Pt5Al3 [Pbam, orthorhombic] / r²SCAN / ρ_calc 15.09 g/cc / E_compound − E_competing phases -3 meV atom⁻¹ / cohesive energy E_c 5.86 eV atom⁻¹ / DOS(E_F) 0.29 per eV per atom; vs measured: density = 15.342 g/cm³ (X-ray)
Fe3Pd4Cu [P4/mmm] / r²SCAN / ρ_calc 10.01 g/cc / E_compound − E_competing phases 18 meV atom⁻¹ / DOS(E_F) 0.45 per eV per atom
AgHg2GaS4 [I-42m, tetragonal] / r²SCAN / ρ_calc 6.19 g/cc / E_compound − E_competing phases 18 meV atom⁻¹ / cohesive energy E_c 2.73 eV atom⁻¹
KNa2YI6 [R3, rhombohedral] / r2SCAN+rVV10 / ρ_calc 3.85 g/cc / E_compound − E_competing phases 29 meV atom⁻¹ / cohesive energy E_c 3.18 eV atom⁻¹
HfZrC [Imma, orthorhombic] / r²SCAN / ρ_calc 9.20 g/cc / E_compound − E_competing phases 11 meV atom⁻¹ / cohesive energy E_c 7.31 eV atom⁻¹ / DOS(E_F) 0.31 per eV per atom
beta-Zr2N2S / r²SCAN / ρ_calc 5.52 g/cc / E_compound − E_competing phases -181 meV atom⁻¹ / cohesive energy E_c 6.77 eV atom⁻¹
Nb4AlC3 MAX phase / r²SCAN / ρ_calc 6.95 g/cc / E_compound − E_competing phases 12 meV atom⁻¹ / cohesive energy E_c 7.17 eV atom⁻¹ / DOS(E_F) 0.28 per eV per atom; vs measured: density = 7 g/cm³ (413 MAX phase)
NaZr2Te4 [P2/m, monoclinic] / r²SCAN / ρ_calc 5.36 g/cc / E_compound − E_competing phases -9 meV atom⁻¹ / cohesive energy E_c 4.19 eV atom⁻¹ / DOS(E_F) 0.41 per eV per atom
Ce3Fe2Ni7 [R-3m] / r²SCAN / ρ_calc 8.88 g/cc / E_compound − E_competing phases 39 meV atom⁻¹ / cohesive energy E_c 4.73 eV atom⁻¹ / DOS(E_F) 1.07 per eV per atom
Tb3Te4 [Pbam, orthorhombic] / r²SCAN / ρ_calc 6.81 g/cc / E_compound − E_competing phases 23 meV atom⁻¹ / DOS(E_F) 0.25 per eV per atom
BaCoF4 [Cmc2_1, orthorhombic] / r²SCAN / ρ_calc 5.08 g/cc / E_compound − E_competing phases 2 meV atom⁻¹ / cohesive energy E_c 4.94 eV atom⁻¹; vs measured: density = 4.98 g/cm³ (single crystal)
matlockite-type BaHBr / r²SCAN / ρ_calc 4.73 g/cc / E_compound − E_competing phases -47 meV atom⁻¹ / cohesive energy E_c 3.57 eV atom⁻¹; vs measured: density = 4.73 g/cm³ (PbClF type, 298 K)
FeAl2B2 [P4/mbm] / r²SCAN / ρ_calc 4.59 g/cc / E_compound − E_competing phases 61 meV atom⁻¹ / cohesive energy E_c 4.97 eV atom⁻¹ / DOS(E_F) 0.30 per eV per atom
TiO2 [P-31m, trigonal] / r2SCAN+U / ρ_calc 4.32 g/cc / E_compound − E_competing phases 86 meV atom⁻¹; vs measured: TiO2 (tetragonal): density = 4.26 g/cm³ (colourless tetragonal form)
CaNi2P4 [Fddd, orthorhombic] / r²SCAN / ρ_calc 4.14 g/cc / E_compound − E_competing phases 29 meV atom⁻¹ / cohesive energy E_c 4.26 eV atom⁻¹ / DOS(E_F) 0.34 per eV per atom
Ruddlesden–Popper Ba3Zr2O7 / r²SCAN / ρ_calc 6.08 g/cc / E_compound − E_competing phases -1 meV atom⁻¹ / cohesive energy E_c 6.59 eV atom⁻¹
TaMnGe [P-62m, hexagonal] / r²SCAN / ρ_calc 11.40 g/cc / E_compound − E_competing phases -35 meV atom⁻¹ / cohesive energy E_c 5.36 eV atom⁻¹ / DOS(E_F) 0.40 per eV per atom
ZrGeTe4 [Cmc2_1, orthorhombic] / r2SCAN+D4 / ρ_calc 6.15 g/cc / E_compound − E_competing phases -26 meV atom⁻¹
MnSc2Se2S2 [Cm] / r²SCAN / ρ_calc 4.03 g/cc / E_compound − E_competing phases 32 meV atom⁻¹ / cohesive energy E_c 4.94 eV atom⁻¹
Ba2GdCu3O6 [P4/mmm, tetragonal] / r2SCAN+U / ρ_calc 6.70 g/cc / E_compound − E_competing phases -14 meV atom⁻¹
MgNiSnO4 [P4_122, tetragonal] / r²SCAN / ρ_calc 5.52 g/cc / E_compound − E_competing phases 10 meV atom⁻¹ / cohesive energy E_c 4.98 eV atom⁻¹
GdCoGa2 [Cmcm, orthorhombic] / r²SCAN / ρ_calc 8.49 g/cc / E_compound − E_competing phases 87 meV atom⁻¹ / cohesive energy E_c 4.08 eV atom⁻¹ / DOS(E_F) 0.66 per eV per atom
PtS-type PtO / r2SCAN+rVV10 / ρ_calc 13.73 g/cc / E_compound − E_competing phases 103 meV atom⁻¹ / cohesive energy E_c 4.86 eV atom⁻¹; vs measured: density = 14.1 g/cm³
NaCrF4 [P21/c] / r2SCAN+U / ρ_calc 3.37 g/cc / E_compound − E_competing phases -8 meV atom⁻¹
rhombohedral V2O3 / r²SCAN / ρ_calc 5.02 g/cc / E_compound − E_competing phases -38 meV atom⁻¹ / cohesive energy E_c 6.23 eV atom⁻¹; vs measured: density = 4.87 g/cm³ (corundum, given as specific gravity), cohesive energy = 6.21 eV per atom (heats of formation)
Ba4GaSbO8 [Cmmm, orthorhombic] / r²SCAN / ρ_calc 6.52 g/cc / E_compound − E_competing phases -26 meV atom⁻¹ / cohesive energy E_c 5.16 eV atom⁻¹
ZrWN2 [Pnma, orthorhombic] / r²SCAN / ρ_calc 11.38 g/cc / cohesive energy E_c 6.99 eV atom⁻¹ / DOS(E_F) 0.32 per eV per atom
Ba2SrSeO6 [Fm-3m, cubic] / r2SCAN+rVV10 / ρ_calc 6.14 g/cc / E_compound − E_competing phases -61 meV atom⁻¹ / cohesive energy E_c 5.02 eV atom⁻¹
AlTiTaO6 [P4_2nm, tetragonal] / r²SCAN / ρ_calc 6.30 g/cc / E_compound − E_competing phases 25 meV atom⁻¹ / cohesive energy E_c 6.90 eV atom⁻¹
verneite (Na2Ca3Al2F14) / r²SCAN / ρ_calc 3.04 g/cc / E_compound − E_competing phases 0 meV atom⁻¹ / cohesive energy E_c 5.22 eV atom⁻¹; vs measured: density = 2.974 g/cm³ (verneite, from unit cell and empirical formula of natural sample, X-ray density)
Ba2In7 [P-3m1] / r²SCAN / ρ_calc 6.63 g/cc / cohesive energy E_c 2.81 eV atom⁻¹ / DOS(E_F) 0.459 per eV per atom
Bi2O2S [Pnnm, orthorhombic] / r²SCAN / ρ_calc 8.87 g/cc / E_compound − E_competing phases -29 meV atom⁻¹ / cohesive energy E_c 3.68 eV atom⁻¹